Formula; Space group; Method; Result
Cs₄Te₂Se₃S; Pm; r2SCAN+rVV10; "shear modulus 10 GPa; Young's modulus 25 GPa"
Zn4Ta2O9; P-3c1; hybrid DFT (HSE06); volume 11.0 Å³ per atom